{"formula": "BaSrY2O5 (barium strontium yttrium oxide)", "sg": "P-1", "case": "+0.75% equibiaxial strain in (001)", "xc": "r2SCAN", "strain energy [meV/atom]": 0.809, "average of the two in-plane principal stresses (tension taken as positive) [GPa]": 1.140}
{"formula": "LiH4PCO3", "sg": "P21/c", "case": "-2.4% uniaxial strain along [010]", "xc": "rVV10", "strain energy [meV/atom]": 0.614, "uniaxial normal stress (compression negative) [GPa]": -0.840}
{"formula": "Cu2ZnGeTe4", "sg": "I-4", "case": "+0.5% uniaxial strain along [001]", "xc": "r2SCAN", "strain energy [meV/atom]": 0.098, "uniaxial normal stress (compression negative) [GPa]": 0.229}
{"formula": "Ba3Mg2Cu2Bi4", "sg": "P-3m1", "case": "+2% biaxial strain in the (0001) plane", "xc": "vdW-DF2", "strain energy [meV/atom]": 5.749, "average of the two in-plane principal stresses (tension taken as positive) [GPa]": 1.308}
{"formula": "In2GaAlN4", "sg": "Imm2", "case": "+1% biaxial strain in the (001) plane", "xc": "SevenNet-l3i5 (machine-learned potential)", "strain energy [meV/atom]": 1.343, "average of the two in-plane principal stresses (tension taken as positive) [GPa]": 1.558}
{"formula": "ordered Cd0.125Hg0.375Zn0.5Se", "sg": "P3m1", "case": "+1.6% (10-10) biaxial strain, out-of-plane dimension fixed", "xc": "MACE-MPA-0 (machine-learned potential)", "strain energy [meV/atom]": 4.478, "average of the two in-plane principal stresses (tension taken as positive) [GPa]": 1.601}
{"formula": "Ge3Sn8C", "sg": "P3m1", "case": "-3% equibiaxial strain in (0001)", "xc": "GFN1-xTB (tight binding)", "strain energy [meV/atom]": 10.65, "average of the two in-plane principal stresses (tension taken as positive) [GPa]": -1.172}
{"formula": "ordered In0.5Ga0.375Al0.125As", "sg": "P-4m2", "case": "uniaxially strained by -3% along [110]", "xc": "MACE-MPA-0 (machine-learned potential)", "strain energy [meV/atom]": 2.611, "uniaxial normal stress (compression negative) [GPa]": -1.013}
{"formula": "TiGeO4", "sg": "I-4", "case": "-0.75% equibiaxial strain in (001)", "xc": "r2SCAN", "strain energy [meV/atom]": 0.132, "average of the two in-plane principal stresses (tension taken as positive) [GPa]": -0.134}
{"formula": "Pt-Ni compound PtNi7", "sg": "Cmmm", "case": "+1.6% equibiaxial strain in (001)", "xc": "PET-OMat-S (machine-learned potential)", "strain energy [meV/atom]": 4.133, "average of the two in-plane principal stresses (tension taken as positive) [GPa]": 3.441}
{"formula": "Fe-Co-Pd-Ni compound Fe4CoPd2Ni", "sg": "I4/mmm", "case": "-1.2% equibiaxial strain in (001)", "xc": "EAM (force field)", "strain energy [meV/atom]": 1.439, "average of the two in-plane principal stresses (tension taken as positive) [GPa]": -1.601}
{"formula": "CuNbO3", "sg": "P21/c", "case": "+1.6% biaxial strain in the (100) plane", "xc": "r2SCAN", "strain energy [meV/atom]": 2.397, "average of the two in-plane principal stresses (tension taken as positive) [GPa]": 2.351}
{"formula": "Au-Rh compound AuRh7", "sg": "Fm-3m", "case": "under uniaxial strain of +2.4% in the [110] direction, other dimensions fixed", "xc": "GFN1-xTB (tight binding)", "strain energy [meV/atom]": 7.241, "uniaxial normal stress (compression negative) [GPa]": 4.957}
{"formula": "Sr2Sc2O5", "sg": "P4/mmm", "case": "-2% uniaxial strain along [100]", "xc": "rigid-ion Morse (force field)", "strain energy [meV/atom]": 1.810, "uniaxial normal stress (compression negative) [GPa]": -1.860}
{"formula": "Be-Fe compound Be5Fe", "sg": "F-43m", "case": "uniaxially strained by +1.5% along [001]", "xc": "LDA", "strain energy [meV/atom]": 1.346, "uniaxial normal stress (compression negative) [GPa]": 3.911}
{"formula": "B-Ta2O5", "sg": "C2/c", "case": "uniaxially strained by -4.5% along [100]", "xc": "r2SCAN", "strain energy [meV/atom]": 22.06, "uniaxial normal stress (compression negative) [GPa]": -12.74}
{"formula": "Mg-Pd-Au compound MgPdAu6", "sg": "I4/mmm", "case": "-2.4% (001) biaxial strain, out-of-plane dimension fixed", "xc": "EAM (force field)", "strain energy [meV/atom]": 20.30, "average of the two in-plane principal stresses (tension taken as positive) [GPa]": -8.572}
{"formula": "Na5HF4", "sg": "C2/m", "case": "+1% equibiaxial strain in (010)", "xc": "PBEsol", "strain energy [meV/atom]": 0.391, "average of the two in-plane principal stresses (tension taken as positive) [GPa]": 0.874}
{"formula": "Ba3Mg6Pt3Ag2Au", "sg": "Fmm2", "case": "-1.5% biaxial strain in the (010) plane", "xc": "PBEsol", "strain energy [meV/atom]": 2.988, "average of the two in-plane principal stresses (tension taken as positive) [GPa]": -1.403}
{"formula": "ordered Mg0.25Cd0.25Zn0.5S", "sg": "R3m", "case": "-1.5% equibiaxial strain in (0001)", "xc": "PET-OMAD-S (machine-learned potential)", "strain energy [meV/atom]": 3.448, "average of the two in-plane principal stresses (tension taken as positive) [GPa]": -1.769}
{"formula": "TaW3C2N2", "sg": "Cm", "case": "uniaxially strained by -1.6% along [001]", "xc": "PET-MAD-S 1.6 (machine-learned potential)", "strain energy [meV/atom]": 4.328, "uniaxial normal stress (compression negative) [GPa]": -8.245}
{"formula": "Hf-Cu-Pb compound HfCuPb", "sg": "Pnma", "case": "-1% equibiaxial strain in (100)", "xc": "MACE-MPA-0 (machine-learned potential)", "remark": "doubtful: it relaxed to a cell whose proportions differ from the given one's by over 8%", "strain energy [meV/atom]": 2.009, "average of the two in-plane principal stresses (tension taken as positive) [GPa]": -1.636}
{"formula": "C3Si", "sg": "Pmma", "case": "+3% equibiaxial strain in (001)", "xc": "PBEsol", "strain energy [meV/atom]": 25.74, "average of the two in-plane principal stresses (tension taken as positive) [GPa]": 16.55}
{"formula": "Pb3Sn3Se4Te2", "sg": "C2/m", "case": "sheared by +6.75% between the [010] and [001] axes", "xc": "PBEsol", "strain energy [meV/atom]": 6.749, "stress in shear [GPa]": 1.066}